{"compound": "low-density amorphous InGaZnO4 (5.24 g/cm³)", "system": "metal atom (of those within 4 Å) whose 1s level changes most at interstitial H (charge +1)", "method": "HSE06 ΔSCF on r2SCAN geometries", "remark": "not checked against measurements; a learned potential made the glass; some sites aren't minima in HSE06; some sites include a lasting rearrangement of the glass", "1σ width of the Ga 2p core-level shift (CLS) distribution for the 13 sites where that species is Ga [eV]": 0.23}